Crystal; Symmetry; Case; Functional; Remark; Result
HfSiO4; I41/amd; Ni on Si's site; DFT-r2SCAN; this charge state isn't settled; "nearest-neighbour Ni–O distance, charge state 0 1.75 Å; magnitude of the Ni displacement from its lattice site for defect charge 0 0.00 Å"
Zn2SnO4; P4122; interstitial Ni; DFT-r2SCAN; this charge state isn't settled; "nearest-neighbour Ni–O distance, charge state +3 1.92 Å; nearest-neighbour Ni–O distance, charge state +2 2.05 Å; nearest-neighbour Ni–O distance, charge state +1 1.86 Å"